First-principles data

Compound	System	Method	Remark	Result
α-cristobalite SiO₂(101) with 4.9 single Si-OH groups per nm²	reaction O-ZrCl3* + NH3 → O-ZrCl2(NH2)* + HCl (co-reactant's ligand exchange; following O-H* + ZrCl4 → O-ZrCl3* + HCl; the grafted Zr is bonded to one O and one OH of the surface), periodic surface cell, 1.63 nm²	RPBE//r²SCAN+rVV10	r2SCAN+rVV10 missed its lab check on barriers	activation barrier (from the adsorbed state) 1.69 eV; transition-state energy (relative to the separated reactants) 0.98 eV; reverse barrier (from the adsorbed products) 0.02 eV; overall barrier (largest rise from any state to a later one, desorption included) 1.69 eV
otherwise clean Si(111)-2×2 with adatoms	reaction H* + H* → H2(g) (recombinative desorption) at an adatom and the nearest rest atom (Si-H and Si-H), 1.54 nm² cell	HSE06-D3(BJ)//r²SCAN+rVV10	r2SCAN+rVV10 missed its lab check on barriers	activation barrier 2.38 eV; reverse barrier (from the adsorbed products) 0.64 eV